Calculated properties

Q: What does r2SCAN with spin–orbit coupling give for holes in BiAgK2 (Cmcm) (remark: The undoped crystal's own electrons and holes change the coefficient by 10 μV/K or more up to 10¹⁸ per cm³ at 900 K, and the second set's often at heavier doping and lower temperature too. Those values hang on the gap, and on giving electrons and holes the same relaxation time. r2SCAN usually makes a gap too narrow. HSE06 gives these bands a gap of 1.12 eV)?
A: The S (300 K, doping 1e+18 cm⁻³) is 642 μV K⁻¹, the S (300 K, doping 1e+19 cm⁻³) is 443 μV K⁻¹, the S (300 K, doping 1e+20 cm⁻³) is 247 μV K⁻¹ and the S (300 K, doping 1e+21 cm⁻³) is 79 μV K⁻¹.

Q: What does HSE06 with spin–orbit coupling give for electrons in LuVO4 (Cmcm)?
A: The S (300 K, doping 1e+18 cm⁻³) is -530 μV K⁻¹, the S (300 K, doping 1e+19 cm⁻³) is -333 μV K⁻¹, the S (300 K, doping 1e+20 cm⁻³) is -152 μV K⁻¹ and the S (300 K, doping 1e+21 cm⁻³) is -43 μV K⁻¹.

Task: estimate the r2SCAN with spin–orbit coupling result for electrons in ZnTiO3 (R-3c).
Answer: S (300 K, doping 1e+18 cm⁻³) -715 μV K⁻¹, S (300 K, doping 1e+19 cm⁻³) -517 μV K⁻¹, S (300 K, doping 1e+20 cm⁻³) -321 μV K⁻¹ and S (300 K, doping 1e+21 cm⁻³) -138 μV K⁻¹

Q: What does r2SCAN with spin–orbit coupling give for holes in 1T-platinum(IV) selenide (remark: The undoped crystal's own electrons and holes change the coefficient by 10 μV/K or more up to 10²⁰ per cm³ at 300 K, up to 10²⁰ at 600 K and up to 10²¹ at 900 K, and the second set's often at heavier doping and lower temperature too. Those values, of which some even have their sign reversed, hang on the overlap, and on giving electrons and holes the same relaxation time. r2SCAN can close a real gap. HSE06 gives these bands no gap)?
A: The S (300 K, doping 1e+18 cm⁻³) is -56 μV K⁻¹, the S (300 K, doping 1e+19 cm⁻³) is -52 μV K⁻¹, the S (300 K, doping 1e+20 cm⁻³) is -12 μV K⁻¹ and the S (300 K, doping 1e+21 cm⁻³) is 29 μV K⁻¹.

Task: estimate the HSE06 with spin–orbit coupling result for holes in MgAg2GeTe4 (I-42m).
Answer: S (300 K, doping 1e+18 cm⁻³) 384 μV K⁻¹, S (300 K, doping 1e+19 cm⁻³) 216 μV K⁻¹, S (300 K, doping 1e+20 cm⁻³) 102 μV K⁻¹ and S (300 K, doping 1e+21 cm⁻³) 37 μV K⁻¹

Task: estimate the HSE06 with spin–orbit coupling result for electrons in Ga2Ba2SiO7 (P21).
Answer: S (300 K, doping 1e+18 cm⁻³) -379 μV K⁻¹, S (300 K, doping 1e+19 cm⁻³) -191 μV K⁻¹ and S (300 K, doping 1e+20 cm⁻³) -57 μV K⁻¹

Q: What does HSE06 with spin–orbit coupling give for electrons in GaScSr2S5 (Cmc21)?
A: The S (300 K, doping 1e+18 cm⁻³) is -454 μV K⁻¹, the S (300 K, doping 1e+19 cm⁻³) is -261 μV K⁻¹, the S (300 K, doping 1e+20 cm⁻³) is -110 μV K⁻¹ and the S (300 K, doping 1e+21 cm⁻³) is -27 μV K⁻¹.

Task: estimate the r2SCAN with spin–orbit coupling result for electrons in famatinite Cu3SbS4 (remark: The undoped crystal's own electrons and holes change the coefficient by 10 μV/K or more up to 10²⁰ per cm³ at 300 K, up to 10²¹ at 600 K and up to 10²¹ at 900 K, and the second set's often at heavier doping and lower temperature too. Those values, of which some even have their sign reversed, hang on the overlap, and on giving electrons and holes the same relaxation time. r2SCAN can close a real gap. HSE06 gives these bands a gap of 0.43 eV).
Answer: S (300 K, doping 1e+18 cm⁻³) 31 μV K⁻¹, S (300 K, doping 1e+19 cm⁻³) 31 μV K⁻¹, S (300 K, doping 1e+20 cm⁻³) 20 μV K⁻¹ and S (300 K, doping 1e+21 cm⁻³) -29 μV K⁻¹

Task: estimate the r2SCAN with spin–orbit coupling result for electrons in PtK2As2 (Cmcm) (remark: The undoped crystal's own electrons and holes change the coefficient by 10 μV/K or more up to 10¹⁸ per cm³ at 300 K, up to 10²⁰ at 600 K and up to 10²⁰ at 900 K, and the second set's often at heavier doping and lower temperature too. Those values, of which some even have their sign reversed, hang on the gap, and on giving electrons and holes the same relaxation time. r2SCAN usually makes a gap too narrow. HSE06 gives these bands a gap of 0.86 eV).
Answer: S (300 K, doping 1e+18 cm⁻³) -547 μV K⁻¹, S (300 K, doping 1e+19 cm⁻³) -458 μV K⁻¹, S (300 K, doping 1e+20 cm⁻³) -264 μV K⁻¹ and S (300 K, doping 1e+21 cm⁻³) -82 μV K⁻¹

Task: estimate the r2SCAN with spin–orbit coupling result for electrons in InCu2BSe4 (I-4).
Answer: S (300 K, doping 1e+18 cm⁻³) -226 μV K⁻¹, S (300 K, doping 1e+19 cm⁻³) -79 μV K⁻¹ and S (300 K, doping 1e+20 cm⁻³) -29 μV K⁻¹

Q: What does r2SCAN with spin–orbit coupling give for holes in Ta2Li16ON8 (R-3)?
A: The S (300 K, doping 1e+18 cm⁻³) is 768 μV K⁻¹, the S (300 K, doping 1e+19 cm⁻³) is 569 μV K⁻¹, the S (300 K, doping 1e+20 cm⁻³) is 371 μV K⁻¹ and the S (300 K, doping 1e+21 cm⁻³) is 175 μV K⁻¹.

Task: estimate the HSE06 with spin–orbit coupling result for electrons in VSbO2F6 (P-1) (remark: The electrons are so heavy that they may hop rather than move in bands, which the calculation assumes).
Answer: S (300 K, doping 1e+18 cm⁻³) -769 μV K⁻¹, S (300 K, doping 1e+19 cm⁻³) -571 μV K⁻¹, S (300 K, doping 1e+20 cm⁻³) -372 μV K⁻¹ and S (300 K, doping 1e+21 cm⁻³) -166 μV K⁻¹

Task: estimate the r2SCAN with spin–orbit coupling result for electrons in ZnKAs (P63/mmc).
Answer: S (300 K, doping 1e+18 cm⁻³) -223 μV K⁻¹, S (300 K, doping 1e+19 cm⁻³) -78 μV K⁻¹ and S (300 K, doping 1e+20 cm⁻³) -31 μV K⁻¹

Task: estimate the HSE06 with spin–orbit coupling result for holes in HfTiO4 (Cmmm).
Answer: S (300 K, doping 1e+18 cm⁻³) 578 μV K⁻¹, S (300 K, doping 1e+19 cm⁻³) 380 μV K⁻¹, S (300 K, doping 1e+20 cm⁻³) 190 μV K⁻¹ and S (300 K, doping 1e+21 cm⁻³) 55 μV K⁻¹

Q: What does r2SCAN with spin–orbit coupling give for holes in calcium hafnium oxide (R-3c)?
A: The S (300 K, doping 1e+18 cm⁻³) is 484 μV K⁻¹, the S (300 K, doping 1e+19 cm⁻³) is 292 μV K⁻¹, the S (300 K, doping 1e+20 cm⁻³) is 140 μV K⁻¹ and the S (300 K, doping 1e+21 cm⁻³) is 111 μV K⁻¹.

Task: estimate the HSE06 with spin–orbit coupling result for holes in Sb3SeS3 (P-1).
Answer: S (300 K, doping 1e+18 cm⁻³) -1 μV K⁻¹, S (300 K, doping 1e+19 cm⁻³) -1 μV K⁻¹, S (300 K, doping 1e+20 cm⁻³) -1 μV K⁻¹ and S (300 K, doping 1e+21 cm⁻³) -4 μV K⁻¹

Task: estimate the HSE06 with spin–orbit coupling result for holes in NiScP (Pnma).
Answer: S (300 K, doping 1e+18 cm⁻³) -25 μV K⁻¹, S (300 K, doping 1e+19 cm⁻³) -6 μV K⁻¹, S (300 K, doping 1e+20 cm⁻³) 66 μV K⁻¹ and S (300 K, doping 1e+21 cm⁻³) 13 μV K⁻¹

Task: estimate the HSE06 with spin–orbit coupling result for electrons in indium orthovanadate (I41/amd).
Answer: S (300 K, doping 1e+18 cm⁻³) -680 μV K⁻¹, S (300 K, doping 1e+19 cm⁻³) -482 μV K⁻¹, S (300 K, doping 1e+20 cm⁻³) -285 μV K⁻¹ and S (300 K, doping 1e+21 cm⁻³) -102 μV K⁻¹

Q: What does r2SCAN with spin–orbit coupling give for electrons in Ca3P4 (Fdd2) (remark: The undoped crystal's own electrons and holes change the coefficient by 10 μV/K or more up to 10¹⁸ per cm³ at 900 K, and the second set's often at heavier doping and lower temperature too. Those values hang on the gap, and on giving electrons and holes the same relaxation time. r2SCAN usually makes a gap too narrow. HSE06 gives these bands a gap of 1.47 eV)?
A: The S (300 K, doping 1e+18 cm⁻³) is -570 μV K⁻¹, the S (300 K, doping 1e+19 cm⁻³) is -373 μV K⁻¹, the S (300 K, doping 1e+20 cm⁻³) is -185 μV K⁻¹ and the S (300 K, doping 1e+21 cm⁻³) is -48 μV K⁻¹.

Task: estimate the HSE06 with spin–orbit coupling result for holes in Tl2TeBr6 (P4/mnc).
Answer: S (300 K, doping 1e+18 cm⁻³) 726 μV K⁻¹, S (300 K, doping 1e+19 cm⁻³) 528 μV K⁻¹, S (300 K, doping 1e+20 cm⁻³) 330 μV K⁻¹ and S (300 K, doping 1e+21 cm⁻³) 133 μV K⁻¹

Q: What does HSE06 give for electrons in Pr2NCl3 (Ibam)?
A: The S (300 K, doping 1e+18 cm⁻³) is -606 μV K⁻¹, the S (300 K, doping 1e+19 cm⁻³) is -409 μV K⁻¹, the S (300 K, doping 1e+20 cm⁻³) is -221 μV K⁻¹ and the S (300 K, doping 1e+21 cm⁻³) is -74 μV K⁻¹.

Task: estimate the HSE06 with spin–orbit coupling result for electrons in gamma-manganese tetraphosphide.
Answer: S (300 K, doping 1e+18 cm⁻³) -674 μV K⁻¹, S (300 K, doping 1e+19 cm⁻³) -476 μV K⁻¹, S (300 K, doping 1e+20 cm⁻³) -280 μV K⁻¹ and S (300 K, doping 1e+21 cm⁻³) -98 μV K⁻¹

Q: What does r2SCAN with spin–orbit coupling give for holes in ReLi5N4 (Pmmn)?
A: The S (300 K, doping 1e+18 cm⁻³) is 674 μV K⁻¹, the S (300 K, doping 1e+19 cm⁻³) is 477 μV K⁻¹, the S (300 K, doping 1e+20 cm⁻³) is 291 μV K⁻¹ and the S (300 K, doping 1e+21 cm⁻³) is 134 μV K⁻¹.

Q: What does r2SCAN with spin–orbit coupling give for electrons in HfCu2SeS2 (C2/m) (remark: The undoped crystal's own electrons and holes change the coefficient by 10 μV/K or more up to 10¹⁸ per cm³ at 900 K, and the second set's often at heavier doping and lower temperature too. Those values hang on the gap, and on giving electrons and holes the same relaxation time. r2SCAN usually makes a gap too narrow. HSE06 gives these bands a gap of 1.48 eV)?
A: The S (300 K, doping 1e+18 cm⁻³) is -504 μV K⁻¹, the S (300 K, doping 1e+19 cm⁻³) is -309 μV K⁻¹, the S (300 K, doping 1e+20 cm⁻³) is -140 μV K⁻¹ and the S (300 K, doping 1e+21 cm⁻³) is -21 μV K⁻¹.

Q: What does HSE06 with spin–orbit coupling give for holes in C8H10CdK2N2 (C2/c)?
A: The S (300 K, doping 1e+18 cm⁻³) is 672 μV K⁻¹, the S (300 K, doping 1e+19 cm⁻³) is 474 μV K⁻¹, the S (300 K, doping 1e+20 cm⁻³) is 274 μV K⁻¹ and the S (300 K, doping 1e+21 cm⁻³) is 65 μV K⁻¹.

Task: estimate the HSE06 with spin–orbit coupling result for holes in Bi2Pb2Se5 (P-3m1).
Answer: S (300 K, doping 1e+18 cm⁻³) 369 μV K⁻¹, S (300 K, doping 1e+19 cm⁻³) 216 μV K⁻¹, S (300 K, doping 1e+20 cm⁻³) 154 μV K⁻¹ and S (300 K, doping 1e+21 cm⁻³) 57 μV K⁻¹

Task: estimate the r2SCAN with spin–orbit coupling result for electrons in CuScAs2O7 (C2) (remark: The undoped crystal's own electrons and holes change the coefficient by 10 μV/K or more up to 10¹⁸ per cm³ at 600 K and up to 10¹⁹ at 900 K, and the second set's often at heavier doping and lower temperature too. Those values hang on the gap, and on giving electrons and holes the same relaxation time. r2SCAN usually makes a gap too narrow. HSE06 gives these bands a gap of 2.11 eV).
Answer: S (300 K, doping 1e+18 cm⁻³) -398 μV K⁻¹, S (300 K, doping 1e+19 cm⁻³) -208 μV K⁻¹ and S (300 K, doping 1e+20 cm⁻³) -66 μV K⁻¹

Task: estimate the r2SCAN with spin–orbit coupling result for holes in MgZnSe2 (Pmn21).
Answer: S (300 K, doping 1e+18 cm⁻³) 538 μV K⁻¹, S (300 K, doping 1e+19 cm⁻³) 344 μV K⁻¹, S (300 K, doping 1e+20 cm⁻³) 172 μV K⁻¹ and S (300 K, doping 1e+21 cm⁻³) 50 μV K⁻¹

Task: estimate the HSE06 with spin–orbit coupling result for holes in GaInO3 (R-3).
Answer: S (300 K, doping 1e+18 cm⁻³) 766 μV K⁻¹, S (300 K, doping 1e+19 cm⁻³) 568 μV K⁻¹, S (300 K, doping 1e+20 cm⁻³) 370 μV K⁻¹ and S (300 K, doping 1e+21 cm⁻³) 177 μV K⁻¹

Q: What does HSE06 with spin–orbit coupling give for holes in pyrochlore scandium pyrosilicate (Fd-3m)?
A: The S (300 K, doping 1e+18 cm⁻³) is 760 μV K⁻¹, the S (300 K, doping 1e+19 cm⁻³) is 562 μV K⁻¹, the S (300 K, doping 1e+20 cm⁻³) is 364 μV K⁻¹ and the S (300 K, doping 1e+21 cm⁻³) is 173 μV K⁻¹.

Task: estimate the r2SCAN with spin–orbit coupling result for holes in strontium zincate (Pnma).
Answer: S (300 K, doping 1e+18 cm⁻³) 705 μV K⁻¹, S (300 K, doping 1e+19 cm⁻³) 506 μV K⁻¹, S (300 K, doping 1e+20 cm⁻³) 307 μV K⁻¹ and S (300 K, doping 1e+21 cm⁻³) 112 μV K⁻¹

Task: estimate the HSE06 with spin–orbit coupling result for holes in Sn2Al2Sr3 (Immm).
Answer: S (300 K, doping 1e+18 cm⁻³) -2 μV K⁻¹, S (300 K, doping 1e+19 cm⁻³) -2 μV K⁻¹, S (300 K, doping 1e+20 cm⁻³) -2 μV K⁻¹ and S (300 K, doping 1e+21 cm⁻³) -6 μV K⁻¹